{"compound": "bare (101) surface of anatase TiO₂", "system": "surface Ti atom (bonded to 5 O, and to Cl of the adsorbate; 0.8 Å below the adsorbate-free surface's top heavy atom; one of 3 alike) beside intact adsorbed TiCl4, surface coverage 0.86 nm⁻²", "method": "r2SCAN ΔSCF on r2SCAN+rVV10 geometries", "remark": "its lab check passed, but had no case like this; less sure for a transition metal in a compound", "Ti 2p3/2 CLS in the initial-state approximation, relative to the substrate peak [eV]": 0.02}